First-principles data

With B3LYP-D4/C-PCM, we obtain for the third intermediate in the aqueous cleavage of the Si-O bond of SiF3-OSi(NH2)3 (a cluster model of silicon oxynitride) by OH⁻ (3 further explicit waters, etchant at 1 mol/L, associative path; at this point: adduct) a Si–O(leaving group) distance of 1.733 Å.
With B3LYP-D4/C-PCM, we obtain for the first intermediate in the aqueous cleavage of the Si-O bond of Si(CH2SiH3)(OH)2-OSiH3 (a cluster model of a low-k film or a silane's monolayer) by HF2⁻ (3 further explicit waters, etchant at 1 mol/L, associative path; at this point: adduct) a Si–O(leaving group) distance of 1.668 Å, a length of the new Si-F bond of 1.733 Å and a ∠(new ligand–central atom–leaving group) of 92 degrees.
With B3LYP-D4/C-PCM, we obtain for the second transition state in the aqueous cleavage of the Si-O bond of Si(OSiH3)2(CH3)-OSiH3 (a cluster model of a low-k organosilicate) by water (helped by H3PO4) (3 further explicit waters, etchant at 1 mol/L, associative path; at this point: Si-O breaks and 2 H transfers) a Si–O(leaving group) distance of 2.266 Å and an imaginary frequency (absolute value) of 89 cm⁻¹.
Calculations on the third transition state in the aqueous cleavage of the Si-O bond of Si(OH)F2-OSiH3 (a cluster model of SiO2) by water (3 further explicit waters, in pure water, associative path; at this point: H transfer) with B3LYP-D4/C-PCM yield a Si–O(leaving group) distance of 1.821 Å and an imaginary frequency (absolute value) of 499 cm⁻¹.
With B3LYP-D4/C-PCM, we obtain for the fourth transition state in the aqueous cleavage of the Si-O bond of Si(OSiH3)2(OH)-OSiH3 (a cluster model of SiO2) by water (helped by H2PO4⁻) (3 further explicit waters, etchant at 1 mol/L, associative path; at this point: Si-O breaks) a Si–O(leaving group) distance of 2.256 Å and an imaginary frequency (absolute value) of 93 cm⁻¹.
With ωB97X-D3(BJ), we obtain for the transition state of the gas-phase ligand exchange Ir(acac)(CO)2 + SiCl4 → IrCl(CO)2 + SiCl3OC(CH3)(CHC(CH3)(O)) (singlet path, step 2 of 2; acac: acetylacetonate) a d(Si–O) for the bond formed by the reaction of 1.78 Å and a Si-O Mayer bond order (bond formed by the reaction) of 1.42.
Calculations on the sixth transition state in the aqueous cleavage of the Si-O bond of Si(NH2)2(OH)-OSiH3 (a cluster model of silicon oxynitride) by acid hydrolysis with H3O⁺ (3 further explicit waters, etchant at 1 mol/L, associative path; at this point: Si-O breaks) with B3LYP-D4/C-PCM yield a Si–O(leaving group) distance of 2.391 Å and an imaginary frequency (absolute value) of 81 cm⁻¹.
Calculations on the second intermediate in the aqueous cleavage of the Si-O bond of Si(OH)3-OZr(OH)3 (a cluster model of a silicate of Zr) by HF with H3O⁺ (3 further explicit waters, etchant at 1 mol/L, its parts already together, associative path; at this point: adduct) with B3LYP-D4/C-PCM yield a Si–O(leaving group) distance of 1.805 Å, a length of the new Si-F bond of 1.712 Å and a ∠(new ligand–central atom–leaving group) of 179 degrees.
With B3LYP-D4/C-PCM, we obtain for the first intermediate in the aqueous cleavage of the Si-O bond of Si(OH)F2-OSiH3 (a cluster model of SiO2) by water (helped by NH4⁺) (3 further explicit waters, etchant at 1 mol/L, associative path; at this point: adduct) a Si–O(leaving group) distance of 1.645 Å.
Calculations on the third transition state in the aqueous cleavage of the Si-O bond of Si(OH)2F-OSiH3 (a cluster model of SiO2) by acetic acid (3 further explicit waters, etchant at 1 mol/L, associative path; at this point: Si-O breaks) with B3LYP-D4/C-PCM yield a Si–O(leaving group) distance of 2.277 Å and an imaginary frequency (absolute value) of 153 cm⁻¹.
Calculations on the third transition state for Si–O bond cleavage in Si(OSiH3)3-OH (SiO2 cluster model) by NH3 in water (3 further explicit waters, etchant at 1 mol/L, associative path; at this point: 3 H transfers) with B3LYP-D4/C-PCM yield a Si–O(leaving group) distance of 1.794 Å and an imaginary frequency (absolute value) of 740 cm⁻¹.
Calculations on the seventh transition state in the aqueous cleavage of the Si-O bond of Si(NH2)2(OH)-OSiH3 (a cluster model of silicon oxynitride) by water (helped by H3PO4) (3 further explicit waters, etchant at 1 mol/L, associative path; at this point: H transfer) with B3LYP-D4/C-PCM yield a Si–O(leaving group) distance of 1.784 Å and an imaginary frequency (absolute value) of 572 cm⁻¹.
Calculations on the intermediate in the aqueous cleavage of the Si-O bond of Si(C(CH3)3)(OH)2-OSiH3 (a cluster model of a low-k film or a silane's monolayer) by OH⁻ (3 further explicit waters, etchant at 1 mol/L, associative path; at this point: adduct) with B3LYP-D4/C-PCM yield a Si–O(leaving group) distance of 1.782 Å.
With B3LYP-D4/C-PCM, we obtain for the first transition state in the aqueous cleavage of the Si-O bond of Si(OH)3-OGe(OH)3 (a cluster model of SiGe's oxide) by F⁻ (3 further explicit waters, etchant at 1 mol/L, associative path; at this point: Si-F forms) a Si–O(leaving group) distance of 1.647 Å, an imaginary frequency (absolute value) of 180 cm⁻¹, an incipient Si–F bond length of 2.160 Å and an attack angle relative to the bond to the leaving group of 85 degrees.
Calculations on the first transition state in the aqueous cleavage of the Si-O bond of Si(OH)2F-OSiH3 (a cluster model of SiO2) by OH⁻ with N(CH3)4⁺ (3 further explicit waters, etchant at 1 mol/L, its parts already together, associative path; at this point: Si-O forms and 2 H transfers) with B3LYP-D4/C-PCM yield a Si–O(leaving group) distance of 1.653 Å, an imaginary frequency (absolute value) of 172 cm⁻¹, an incipient Si–O bond length of 2.115 Å and an attack angle relative to the bond to the leaving group of 85 degrees.
With B3LYP-D4/C-PCM, we obtain for the third transition state for Si–O bond cleavage in Si(OSiH3)F2-OSiH3 (SiO2 cluster model) by NH3 in water (3 further explicit waters, etchant at 1 mol/L, associative path; at this point: 3 H transfers) a Si–O(leaving group) distance of 1.793 Å and an imaginary frequency (absolute value) of 499 cm⁻¹.